{"compound": "one H2 molecule on free-standing monolayer 1H-MoS2 with a vacancy of one Mo and three of its S neighbours (cut from the upper face)", "system": "in its physisorption well on the upper side", "method": "r²SCAN+rVV10", "remark": "the defect has reconstructed, with an atom moved to another site", "height of its centre of mass above the sheet's mid-plane [Å]": 3.26, "lateral COM distance from the defect centre [Å]": 1.78, "tilt angle of the molecular axis from the sheet normal [degrees]": 81, "net Bader charge on the molecule [e]": 0.00, "minimum molecule–sheet distance d(H_mol–S_sheet) [Å]": 3.25, "minimum molecule–sheet distance d(H_mol–Mo_sheet) [Å]": 3.74}
{"compound": "one CO molecule on free-standing monolayer h-BN with a 16-atom hole (four rings, fused as in pyrene) whose 10 rim atoms each carry one H", "system": "the relaxed defect's two sides differ, and one is called the upper, in its physisorption well on the upper side", "method": "r²SCAN+rVV10", "height of its centre of mass above the sheet's mid-plane [Å]": 0.83, "lateral COM distance from the defect centre [Å]": 0.80, "angle between the line from the molecule's O to its C and the normal that points away from the sheet [degrees]": 127, "net Bader charge on the molecule [e]": 0.00, "minimum molecule–sheet distance d(C_mol–H_sheet) [Å]": 2.65, "minimum molecule–sheet distance d(O_mol–H_sheet) [Å]": 2.57}